Within PBEsol, CrPSiO (Pmc21) (spins 90° spiral) is found to have a mean distance to the nearest neighbour of 1.977 Å.
Ta2SnTe4 (Imm2) (cell parameters taken from Ta2SnSe4) was studied in r2SCAN, where its mean distance to the nearest neighbour equals 2.744 Å and its mean distance from the Te site to its first shell of neighbours equals 2.764 Å.
Ca2ScRuO6 (C2/m) (cell parameters taken from Sr2ScRuO6) was studied in HSE06, where its mean distance to the nearest neighbour equals 2.066 Å and its mean distance from the Ca site to its 12 nearest neighbours equals 2.836 Å.
GdYSb2 (R-3m) (cell parameters taken from GdYAs2) was studied in PBEsol, where its mean distance to the nearest neighbour equals 2.887 Å and its mean distance from the Sb site to its 6 nearest neighbours equals 2.889 Å.
Within r2SCAN, MgHf5 (P-62m) (cell parameters taken from MgAg5) is found to have a mean distance to the nearest neighbour of 2.874 Å and a mean distance from the Hf site to its 12 nearest neighbours of 2.911 Å.
Within r2SCAN, MgZn5 (P-62m) (cell parameters taken from AuZn5) is found to have a mean distance to the nearest neighbour of 2.686 Å and a mean distance from the Mg site to its 12 nearest neighbours of 2.778 Å.
Within PBEsol, TaReGe (P-62m) (cell parameters taken from TaCrGe) is found to have a mean distance to the nearest neighbour of 2.500 Å and a mean distance from the Re site to its 4 nearest neighbours of 2.456 Å.
Ba2VInAl2S8 (P-42m) (cell parameters taken from Sr2VInAl2S8) was studied in HSE06, where its mean distance to the nearest neighbour equals 2.403 Å and its mean distance from the Ba site to its 8 nearest neighbours equals 3.168 Å.
manganese distannide (I4/mcm) (+2.4% biaxial strain in (110), no Poisson relaxation) was studied in r2SCAN, where its mean distance to the nearest neighbour equals 2.921 Å, its shortest distance from Sn to its first shell of neighbours equals 2.915 Å and its longest distance from Sn to its first shell of neighbours equals 3.672 Å.
Ba3SrNb2O9 (P-3m1) ([0001], [11-20] shear strain component = +2.25%) was studied in r2SCAN, where its mean distance to the nearest neighbour equals 2.165 Å, its shortest distance from Nb to its first shell of neighbours equals 1.887 Å and its longest distance from Nb to its first shell of neighbours equals 1.901 Å.
Within r2SCAN, Cu2Co2In3Sn (Pmm2) (cell parameters taken from Cu2Au2In3Sn) is found to have a mean distance to the nearest neighbour of 2.655 Å.
BaAl4O7 (C2/c) (uniaxially strained by +3.6% along [001], zero transverse strain) was studied in HSE06, where its mean distance to the nearest neighbour equals 1.833 Å, its shortest distance from Al to its first shell of neighbours equals 1.727 Å and its longest distance from Al to its first shell of neighbours equals 1.831 Å.
Within r2SCAN, Ni5AgCu4Bi2 (Cm) (cell parameters taken from Ni5AgCu4Sn2) is found to have a mean distance to the nearest neighbour of 2.506 Å and a mean distance from the Bi site to its 14 nearest neighbours of 2.750 Å.
Within r2SCAN, wurtzite InSb (P63mc) (+2.4% uniaxial strain along [0001], other dimensions held) is found to have a mean distance to the nearest neighbour of 2.854 Å, a shortest distance from In to its first shell of neighbours of 2.854 Å and a longest distance from In to its first shell of neighbours of 2.888 Å.
Within PBEsol, Ni5Si (Cmmm) (+1.6% biaxial strain in the (001) plane, other dimensions held) is found to have a mean distance to the nearest neighbour of 2.442 Å, a shortest distance from Si to its first shell of neighbours of 2.447 Å and a longest distance from Si to its first shell of neighbours of 2.489 Å.
CaLa2Ni4Ga2 (C2/m) ([001], [010] shear strain component = +0.75%) was studied in r2SCAN, where its mean distance to the nearest neighbour equals 2.571 Å, its shortest distance from Ga to its first shell of neighbours equals 2.374 Å and its longest distance from Ga to its first shell of neighbours equals 2.535 Å.
Within PBEsol, Co2PtGa3 (P4/mmm) (cell parameters taken from Ru2PtGa3) is found to have a mean distance to the nearest neighbour of 2.580 Å and a mean distance from the Co site to its 8 nearest neighbours of 2.566 Å.
Pb3As2O8 (C2/m) (on the lattice of Pb3P2O8) was studied in r2SCAN+rVV10, where its mean distance to the nearest neighbour equals 1.860 Å and its mean distance from the As site to its 4 nearest neighbours equals 1.689 Å.
Within HSE06, La4Ni3PtO10 (P-1) (-3% biaxial strain in (001), no Poisson relaxation) is found to have a mean distance to the nearest neighbour of 2.012 Å, a shortest distance from Ni to its first shell of neighbours of 1.815 Å and a longest distance from Ni to its first shell of neighbours of 2.081 Å.
Within r2SCAN, Pd3Cu2In2 (R-3m) (+1% biaxial strain in the (0001) plane, other dimensions held) is found to have a mean distance to the nearest neighbour of 2.600 Å, a shortest distance from In to its first shell of neighbours of 2.643 Å and a longest distance from In to its first shell of neighbours of 3.376 Å.
Within r2SCAN, Fr2ZnCdAs2 (P-6m2) (+1.5% biaxial strain in (0001), no Poisson relaxation) is found to have a mean distance to the nearest neighbour of 3.053 Å, a shortest distance from Fr to its first shell of neighbours of 3.952 Å and a longest distance from Fr to its first shell of neighbours of 4.508 Å.
Within r2SCAN, cesium diuranate (C2/m) (+2.25% biaxial strain in (001), no Poisson relaxation) is found to have a mean distance to the nearest neighbour of 2.172 Å, a shortest distance from O to its first shell of neighbours of 1.844 Å and a longest distance from O to its first shell of neighbours of 2.352 Å.
Within r2SCAN, Ta3Co4Ge2Si2 (Immm) (cell parameters taken from Zr3Co4Ge2Si2) is found to have a mean distance to the nearest neighbour of 2.456 Å and a mean distance from the Ta site to its first shell of neighbours of 2.774 Å.
TiPt2S3Se3 (P3m1) (on the lattice of ZrPt2S3Se3) was studied in HSE06+D3, where its mean distance to the nearest neighbour equals 2.452 Å and its mean distance from the Ti site to its 6 nearest neighbours equals 2.518 Å.